DFT results

La3MgAl (space group Cmcm, orthorhombic) / DFT (r2SCAN) / quadrupole coupling size (Al) 0.975 MHz / highest NQR line (Al) 0.283 MHz
TiTaZn4 (space group F-43m, cubic) / DFT (r2SCAN) / quadrupole coupling size (Ta) 515 MHz / highest NQR line (Ta) 110 MHz / field gradient Vzz (Zn) 4.08 ×10²¹ V/m² / field gradient's asymmetry (Zn) 0.00 / quadrupole coupling size (Zn) 12.0 MHz / highest NQR line (Zn) 3.61 MHz
CeVSbO6 (space group P-31c, trigonal) / r2SCAN+U / quadrupole coupling size (Sb) 43.4 MHz / highest NQR line (Sb) 13.0 MHz / field gradient Vzz (O) 6.66 ×10²¹ V/m² / field gradient's asymmetry (O) 0.74 / quadrupole coupling size (O) 4.12 MHz / highest NQR line (O) 1.14 MHz
Mn4Ir7Ge6 (space group Im-3m) / DFT (r2SCAN) / quadrupole coupling size (Ge) 39.9 MHz / highest NQR line (Ge) 6.65 MHz
ScTa2Ru3 (space group P4/mmm, tetragonal) / DFT (r2SCAN) / quadrupole coupling size (Ta) 157 MHz / highest NQR line (Ta) 33.7 MHz
BaMn2Am2O7 (space group I4/mmm, tetragonal) / r2SCAN+U / quadrupole coupling size (Mn) 5.34 MHz / highest NQR line (Mn) 1.60 MHz
C18H17NO2S (space group P21, monoclinic) / r2SCAN+rVV10 / quadrupole coupling size (S) 45.5 MHz / highest NQR line (S) 24.1 MHz
CsAlP2S7 (space group C2, monoclinic) / r2SCAN+rVV10 / quadrupole coupling size (Al) 2.39 MHz / highest NQR line (Al) 0.707 MHz / field gradient Vzz (P) 3.16 ×10²¹ V/m² / field gradient's asymmetry (P) 0.20
LaY2ZrN4 (space group P2/m, monoclinic) / DFT (r2SCAN) / quadrupole coupling size (Zr) 19.5 MHz / highest NQR line (Zr) 5.78 MHz
NaHg2AlF8 (space group C2/m) / DFT (r2SCAN) / quadrupole coupling size (Al) 4.52 MHz / highest NQR line (Al) 1.29 MHz
Sc3NiPd2Sn3 (space group P-62m, hexagonal) / DFT (r2SCAN) / quadrupole coupling size (Ni) 12.7 MHz / highest NQR line (Ni) 6.37 MHz / field gradient Vzz (Pd) 6.15 ×10²¹ V/m² / field gradient's asymmetry (Pd) 0.00 / quadrupole coupling size (Pd) 98.2 MHz / highest NQR line (Pd) 29.5 MHz
LuBiO3 (space group R-3, rhombohedral) / DFT (r2SCAN) / quadrupole coupling size (Bi) 325 MHz / highest NQR line (Bi) 54.1 MHz / field gradient Vzz (O) 3.87 ×10²¹ V/m² / field gradient's asymmetry (O) 0.74 / quadrupole coupling size (O) 2.40 MHz / highest NQR line (O) 0.662 MHz